Calculated properties

Crystal, Case, Functional, Remark, Transition-state energy relative to the separated reactants [eV]
amorphous SiO2 with 4.1 OH per nm², "reaction O-H* + AlMe2(OiPr) → O-AlMe(OiPr)* + CH4 (AlMe2(OiPr) = isopropoxodimethylaluminium), 1.45 nm² cell", r²SCAN+rVV10, this method missed its lab check on barriers; one patch of a glass that a learned potential made; the slab has a lower form, -1.22